Crystal, Symmetry, System, experiment, Theory, Elastic-constant Debye temperature TD [K]
CaPbTe2, P4/mmm, -, -, DFT (PBEsol), 199.1
hexagonal Al2CuTi, P-6m2, -, -, DFT (PBEsol), 535.6
orthorhombic Al4Ba, Fmmm, -, -, DFT (PBEsol), 350.6
GaN (gallium(III) nitride), -, -, Debye temperature 600 K (wurtzite), DFT (PBEsol), 618.9
CdZn3Se4, Cm, -, -, DFT (PBEsol), 240.1
rhombohedral BiLiSe2, R-3m, -, -, DFT (PBEsol), 224.0
alpha-aluminium hydride, -, -0.75% biaxial strain in the (0001) plane, -, DFT (PBEsol), 906.2
orthorhombic SiGeO4, Cmmm, -, -, DFT (PBEsol), 908.3
ferroelectric LN, R3c, -, "Debye temperature 560 K (hexagonal, single crystal)", DFT (PBEsol), 572.8
hexagonal MoTiN2, P-6m2, -, -, DFT (PBEsol), 858.5
gamma-molybdenum monocarbide, -, -, MoC (phase not stated): Debye temperature 620 K, DFT (PBEsol), 821.0
trigonal WZrC, P3m1, -, -, DFT (PBEsol), 340.7
CuAu-ordered GaAlN2, P-4m2, +1% biaxial strain in the (001) plane, -, DFT (PBEsol), 721.0
tetragonal Al2PAs, P-4m2, -, -, DFT (PBEsol), 443.7
β-beryllia, -, -, "BeO (hexagonal, P63mc): Debye temperature 1260 K", PET-OMAD-S (machine-learned potential), 1083
hexagonal Ru3LaB2, P6/mmm, -, -, DFT (PBEsol), 461.6
cubic Ti2WTa, Fm-3m, -, -, DFT (PBEsol), 235.8
tetragonal NbTiCN, P4/mmm, -, -, r2SCAN+D3(BJ), 855.3
trigonal Cu2AgRh, P3m1, -, -, DFT (PBEsol), 339.4
NiRhAl2, P4/mmm, -, -, DFT (r2SCAN), 509.2
NiAs-type scandium monotelluride, -, -, -, DFT (PBEsol), 287.4
tetragonal AlGa2As2Sb, I-4m2, -, -, DFT (PBEsol), 310.9
trigonal NbVCN, P3m1, -, -, DFT (PBEsol), 717.8
tetragonal ZnCdSe2, P-4m2, -1% uniaxial strain along [001], -, DFT (PBEsol), 219.7